{"compound": "fourth transition state in the aqueous cleavage of the Si-N bond of SiH(NH2)2-NHSiH3 (a cluster model of hydrogen-rich nitride or polysilazane) by water", "system": "3 further explicit waters, in pure water, associative path; at this point: Si-N breaks", "method": "ωB97M-V/SMD//B3LYP-D4", "charge of the central Si in Knizia's intrinsic atomic orbital scheme [e]": 1.56, "IAO charge on the leaving N [e]": -1.03}
{"compound": "third transition state in the aqueous cleavage of the Si-Ge bond of SiH(GeH3)2-GeH3 (a cluster model of SiGe) by F⁻", "system": "3 further explicit waters, etchant at 1 mol/L, associative path; at this point: Si-O forms and H transfer", "method": "ωB97M-V/SMD//B3LYP-D4", "charge of the central Si in Knizia's intrinsic atomic orbital scheme [e]": 0.83, "IAO charge on the leaving Ge [e]": -0.13, "Si-O WBO (bond being formed)": 0.40}
{"compound": "second intermediate in the aqueous cleavage of the Si-Si bond of Si(OH)3-SiH2OH (a cluster model of silicon) by OH⁻", "system": "3 further explicit waters, etchant at 1 mol/L, associative path; at this point: with the bond broken and a new group on the center", "method": "ωB97M-V/SMD//B3LYP-D4", "charge of the central Si in Knizia's intrinsic atomic orbital scheme [e]": 1.93, "IAO charge on the leaving Si [e]": 0.17}
{"compound": "second intermediate in the aqueous cleavage of the Si-Ge bond of Si(OSiH3)(GeH3)2-GeH3 (a cluster model of SiGe under its native oxide) by HF2⁻", "system": "3 further explicit waters, etchant at 1 mol/L, associative path; at this point: with the bond broken and a new group on the center", "method": "ωB97M-V/SMD//B3LYP-D4", "charge of the central Si in Knizia's intrinsic atomic orbital scheme [e]": 1.14, "IAO charge on the leaving Ge [e]": -0.36, "Wiberg index of the Si–F bond just formed": 0.59}
{"compound": "second intermediate in the aqueous cleavage of the Si-Si bond of SiH(OSiH3)(SiH3)-SiH3 (a cluster model of silicon's native oxide) by F⁻", "system": "3 further explicit waters, etchant at 1 mol/L, associative path; at this point: with the bond broken and a new group on the center", "method": "ωB97M-V/SMD//B3LYP-D4", "charge of the central Si in Knizia's intrinsic atomic orbital scheme [e]": 1.28, "IAO charge on the leaving Si [e]": -0.30, "Wiberg index of the Si–F bond just formed": 0.57}
{"compound": "fourth intermediate in the aqueous cleavage of the Si-Sn bond of Si(OH)3-SnH3 (a cluster model of SiGeSn) by water", "system": "3 further explicit waters, in pure water, associative path; at this point: with the bond broken and a new group on the center", "method": "ωB97M-V/SMD//B3LYP-D4", "charge of the central Si in Knizia's intrinsic atomic orbital scheme [e]": 1.95, "IAO charge on the leaving Sn [e]": -0.03}
{"compound": "the second transition state in the aqueous cleavage of the Si-Ge bond of SiH2(GeH3)-GeH3 (a cluster model of SiGe) by water (helped by NH3)", "system": "3 further explicit waters, etchant at 1 mol/L, direct path with no adduct; at this point: H transfer", "method": "ωB97M-V/SMD//B3LYP-D4", "charge of the central Si in Knizia's intrinsic atomic orbital scheme [e]": 0.89, "IAO charge on the leaving Ge [e]": -0.11}
{"compound": "third intermediate in the aqueous cleavage of the Si-Si bond of Si(SiH3)F2-SiH3 (a cluster model of silicon) by HF2⁻ with NH4⁺", "system": "3 further explicit waters, etchant at 1 mol/L, its parts already together, associative path; at this point: with the bond broken and a new group on the center", "method": "ωB97M-V/SMD//B3LYP-D4", "charge of the central Si in Knizia's intrinsic atomic orbital scheme [e]": 1.67, "IAO charge on the leaving Si [e]": -0.27}
{"compound": "second intermediate in the aqueous cleavage of the Si-Si bond of SiH(NH2)2-SiH3 (a cluster model of silicon-rich nitride) by OH⁻", "system": "3 further explicit waters, etchant at 1 mol/L, associative path; at this point: with the bond broken and a new group on the center", "method": "ωB97M-V/SMD//B3LYP-D4", "charge of the central Si in Knizia's intrinsic atomic orbital scheme [e]": 1.57, "IAO charge on the leaving Si [e]": -0.28, "Wiberg index of the Si–O bond just formed": 0.79}
{"compound": "third transition state for cleavage of the Si–Ge bond in the SiGe cluster model SiH2(OH)-Ge(SiH3)3 by HF2⁻ in aqueous solution", "system": "3 further explicit waters, etchant at 1 mol/L, associative path; at this point: H transfer", "method": "ωB97M-V/SMD//B3LYP-D4", "charge of the central Si in Knizia's intrinsic atomic orbital scheme [e]": 1.43, "IAO charge on the leaving Ge [e]": -0.44}
{"compound": "third transition state in the aqueous cleavage of the Si-Si bond of SiH2(OH)-Si(SiH3)(GeH3)2 (a cluster model of SiGe) by HF", "system": "3 further explicit waters, etchant at 1 mol/L, associative path; at this point: H transfer", "method": "ωB97M-V/SMD//B3LYP-D4", "charge of the central Si in Knizia's intrinsic atomic orbital scheme [e]": 1.44, "IAO charge on the leaving Si [e]": -0.31}
{"compound": "the second transition state in the aqueous cleavage of the Si-Si bond of SiH-Si under the dimer of a nine-atom cage cut from Si(100) and capped with H (a cluster model of silicon) by HF2⁻", "system": "3 further explicit waters, etchant at 1 mol/L, direct path with no adduct; at this point: 2 H transfers", "method": "ωB97M-V/SMD//B3LYP-D4", "charge of the central Si in Knizia's intrinsic atomic orbital scheme [e]": 0.74, "IAO charge on the leaving Si [e]": -0.13}